Calculated properties

The neutral Al vacancy (V_Al) in Ga₂AlN₂P [#44] (vs. pure elements, 30 atoms/cell) was studied in LDA (remark: doubtful: it includes the strain energy of another functional's geometry), where its defect formation energy equals 3.89 eV. Within r2SCAN, the neutral Mn vacancy (V_Mn) (next to 8 Ti) in Ti₂NbMn₃ [#123] (vs. pure elements, 24 atoms/cell) (remark: doubtful) is found to have a defect formation energy of 2.19 eV. Neutral antisite Nb on the Sr sublattice (Nb_Sr) (site 2 of 2) in Sr₃NbFe₂O₉ [#164] (vs. pure elements, 45 atoms/cell) was studied in PBEsol (remark: doubtful), where its defect formation energy equals 2.39 eV. Within PBEsol, a neutral Lu-on-Y antisite (site 1 of 2) in LaY2Lu3O9 [Cm] (30-atom cell, from the pure elements) is found to have a defect formation energy of 0.19 eV. Neutral B in an interstitial position (Bᵢ) in NbMnAu₂ [#123] (vs. pure elements, 32 atoms/cell) was studied in PBEsol, where its defect formation energy equals 0.98 eV. The neutral Cd vacancy (V_Cd) (site 1 of 2) in ordered Mg₀.₄Cd₀.₆S [#44] (vs. pure elements, 30 atoms/cell) was studied in PBEsol (remark: doubtful), where its defect formation energy equals 4.30 eV. A neutral H interstitial in Ba2Bi2S5 [C2/m] (36-atom cell, from the pure elements) was studied in optB88-vdW (remark: doubtful: it includes the strain energy of another functional's geometry), where its defect formation energy equals 1.18 eV. The neutral Sc vacancy (Vac_Sc) in scheelite-type ScVO₄ [#88] (vs. pure elements, 24 atoms/cell) was studied in PBEsol, where its defect formation energy equals 13.74 eV.